Computed values

[r2SCAN on r2SCAN+rVV10 geometries] freestanding HfO2 membrane with (001) faces and 6 cation layers, derived from the antipolar orthorhombic Pbca polymorph, a × b × c = 10.0 × 5.2 × 5.0 Å for indexing, unterminated, 1 Ti_Hf in a 52 Å² surface cell, dopants in the sub-surface cation layer (remark: the same calculation in r2SCAN+rVV10 missed its lab check): segregation energy, E(Ti at this site) − E(Ti at film center) = -0.032 eV per Ti